DFT results

Crystal  Space group  Method  Compressional wave velocity v_p [km/s]  Shear sound velocity [km/s]  Θ_D [K]  experiment
LaAuSb2  P4/nmm, No. 129  vdW-DF-cx  3.52  1.84  207  -
MgCu2  Fd-3m, No. 227  BLYP  4.69  2.31  311  Debye temperature = 332 K (C15)
body-centered cubic Li  -  vdW-DF2  5.87  2.70  290  longitudinal speed of sound = 6030 m/s, or 6.03 km/s, transverse speed of sound = 2.82 km/s (β (bcc, A2)), Debye temperature = 344 K (low-temperature value)
Na  Im-3m, No. 229  rev-vdW-DF2  3.31  1.62  150  longitudinal speed of sound = 3310 m/s (293 K), transverse speed of sound = 1.7 km/s (293 K), Debye temperature = 160 K (bcc, calorimetric)
LiF  Fm-3m, No. 225  LAK  7.53  4.57  751  longitudinal speed of sound = 7.2 km/s (298 K), transverse speed of sound = 4.29 km/s (298 K), Debye temperature = 740 K (0 K, calorimetric, low-temperature heat capacity)